Calculated properties

Compound	Symmetry	Functional	Calculated band gap [eV]	expt.
tetragonal KMnCrTe2	#119	HSE06	1.44	-
cubic K2NiF6 (dipotassium hexafluoronickelate)	#225	HSE06	4.74	-
triclinic Li4Pt5O12	#2	DD-r2SCANH with spin-orbit coupling	3.03	-
rhombohedral MgNb2H6	#166	r2SCAN	0.00	-
cubic CdZrF6 (cadmium hexafluorozirconate)	#225	HSE06	8.20	-
cubic Ca6PtPbN2	#225	r2SCAN	0.62	-
orthorhombic Rb2Sr(O2)2	#72	DD-r2SCANH with spin-orbit coupling	6.53	-
KSrPt2P2	P-6m2	r2SCAN	0.00	-
rhombohedral LaLuN2	#166	HSE06	0.93	-
Co2MnWO6	R3	r2SCAN+U	2.30	-
wurtzite aluminum monophosphide	-	DD-RSH-CAM	2.87	AlP (phase not stated): band gap 2.5 eV (rounded value)
cubic V6ZnP	#200	PBE	0.00	-